According to DFT-PBEsol, Cd₂MgO₄Zn (space group Amm2, orthorhombic) ((001) plane strained biaxially by -3.6%, remaining dimensions unchanged) has a mean nearest-neighbour distance of 1.982 angstrom, a shortest O nearest-neighbour distance of 1.926 angstrom and a longest O bond length in the first coordination shell of 2.147 angstrom.
At the DFT-PBE level, InGa2Al3Sb6 (space group P31m) (-3.6% uniaxial strain along [0001], other dimensions held) shows a mean nearest-neighbour distance of 2.661 angstrom, a shortest In nearest-neighbour distance of 2.801 angstrom and a longest In bond length in the first coordination shell of 2.816 angstrom.
According to DFT-PBE, ClMgPV (space group P4/mmm, tetragonal) (at the lattice parameters of MgVPBr) has a mean nearest-neighbour distance of 2.630 angstrom and an avg. NN distance at the Cl site (6 neighbors) of 2.676 angstrom.
According to rev-vdW-DF2, Ge₄SSe₃ (space group Pm, monoclinic) ((001) plane strained biaxially by +3.6%, remaining dimensions unchanged) has a mean nearest-neighbour distance of 2.545 angstrom, a shortest Se nearest-neighbour distance of 2.573 angstrom and a longest Se bond length in the first coordination shell of 2.638 angstrom.
At the DFT-PBEsol level, InTaO4 (space group P-4m2) (on the lattice of TiTaO4) shows a mean nearest-neighbour distance of 2.003 angstrom and an avg. NN distance at the In site (4 neighbors) of 2.050 angstrom.
According to DFT-PBEsol, a 2D sheet of CuGaTe₂ has a mean nearest-neighbour distance of 2.486 angstrom, a thickness t measured between outermost atomic centres of 4.242 angstrom, an a-axis length of 4.105 angstrom and an avg. NN distance at the Cu site (4 neighbors) of 2.426 angstrom.
At the DFT-PBEsol level, a 2D sheet of Hf₂S₆Zr (ε_biax = -0.75% in plane) shows a mean nearest-neighbour distance of 2.528 angstrom, a thickness t measured between outermost atomic centres of 2.927 angstrom, a shortest Hf nearest-neighbour distance of 2.525 angstrom and a longest Hf bond length in the first coordination shell of 2.530 angstrom.
At the PBE+D3(BJ) level, Br₄CuGa (space group P2/m, monoclinic) (at the lattice parameters of CuGaCl₄) shows a mean nearest-neighbour distance of 2.522 angstrom and an avg. NN distance at the Br site (3 neighbors) of 2.543 angstrom.
At the DFT-PBE level, a 2D sheet of MoS₄W (at the lattice parameters of WMoSe₄) shows a mean nearest-neighbour distance of 2.443 angstrom, a thickness t measured between outermost atomic centres of 3.051 angstrom and an avg. NN distance at the S site (3 neighbors) of 2.449 angstrom.
At the rev-vdW-DF2 level, Si3C2 (space group R3m) (on the lattice of Ge3C2) shows a mean nearest-neighbour distance of 1.954 angstrom and an average first-shell bond length around the Si site of 2.007 angstrom.
According to DFT (LDA), Ni₃Sb₂Sn₂ (space group C2/m, monoclinic) ([001] axis strained by +3%, remaining dimensions unchanged) has a mean nearest-neighbour distance of 2.552 angstrom, a shortest Ni nearest-neighbour distance of 2.501 angstrom and a longest Ni bond length in the first coordination shell of 2.839 angstrom.
According to DFT-PBE, SnSi3O8 (space group Cmmm) (on the lattice of SnGe3O8) has a mean nearest-neighbour distance of 1.884 angstrom and an avg. NN distance at the Si site (6 neighbors) of 1.913 angstrom.
At the DFT-PBE level, C₃Pb (space group P4̄m2, tetragonal) (at the lattice parameters of SnC₃) shows a mean nearest-neighbour distance of 1.799 angstrom and an avg. NN distance at the Pb site (4 neighbors) of 2.169 angstrom.
At the DFT-r2SCAN level, HgTl2Te4 (space group I-4) (on the lattice of HgIn2Te4) shows a mean nearest-neighbour distance of 2.855 angstrom and an avg. NN distance at the Tl site (4 neighbors) of 2.885 angstrom.
According to DFT-PBEsol, Hg₂SSe (space group P4̄m2, tetragonal) (at the lattice parameters of Cd₂SSe) has a mean nearest-neighbour distance of 2.553 angstrom and an avg. NN distance at the Hg site (4 neighbors) of 2.575 angstrom.
According to DFT-PBE, Ba₂ISb (space group P4/mmm, tetragonal) ((001) plane strained biaxially by +2.4%, remaining dimensions unchanged) has a mean nearest-neighbour distance of 3.508 angstrom, a shortest Ba nearest-neighbour distance of 3.508 angstrom and a longest Ba bond length in the first coordination shell of 3.674 angstrom.
At the DFT-PBEsol level, B₂Mn (space group P6/mmm, hexagonal) ((0001) plane strained biaxially by +2.25%, remaining dimensions unchanged) shows a mean nearest-neighbour distance of 1.937 angstrom, a shortest Mn nearest-neighbour distance of 2.282 angstrom and a longest Mn bond length in the first coordination shell of 2.282 angstrom.
According to rev-vdW-DF2, AsMn₂P₂ (space group P6₃/mmc, hexagonal) (at the lattice parameters of Mn₂SbP₂) has a mean nearest-neighbour distance of 2.358 angstrom and an avg. NN distance at the As site (6 neighbors) of 2.567 angstrom.
According to DFT-r2SCAN, NbO₅Ta (space group Cm, monoclinic) (shear strain of +6.75% between the [100] and [010] directions) has a mean nearest-neighbour distance of 1.873 angstrom, a shortest Ta nearest-neighbour distance of 1.846 angstrom and a longest Ta bond length in the first coordination shell of 2.169 angstrom.
According to DFT-PBEsol, a 2D sheet of BiMnSbSe₄ has a mean nearest-neighbour distance of 2.743 angstrom, a thickness t measured between outermost atomic centres of 9.926 angstrom, an a-axis length of 3.982 angstrom and an average first-shell bond length around the Se site of 2.791 angstrom.
According to DFT-PBEsol, AlCoPtTi (space group P4mm, tetragonal) (at the lattice parameters of TiCoNiAl) has a mean nearest-neighbour distance of 2.469 angstrom and an avg. NN distance at the Pt site (14 neighbors) of 2.725 angstrom.
At the DFT-PBE level, Bi₃Ga₅P₂ (space group Imm2, orthorhombic) ((100) plane strained biaxially by -4.5%, remaining dimensions unchanged) shows a mean nearest-neighbour distance of 2.464 angstrom, a shortest Bi nearest-neighbour distance of 2.645 angstrom and a longest Bi bond length in the first coordination shell of 2.696 angstrom.
According to DFT-PBE, Co₃NiSi₄ (space group R3, rhombohedral) (at the lattice parameters of Co₃PtSi₄) has a mean nearest-neighbour distance of 2.360 angstrom and an avg. NN distance at the Ni site (13 neighbors) of 2.607 angstrom.
According to DFT-PBEsol, CPb₆Si₅ (space group P3m1, trigonal) (at the lattice parameters of Sn₆Si₅C) has a mean nearest-neighbour distance of 2.458 angstrom and an average first-shell bond length around the Pb site of 2.683 angstrom.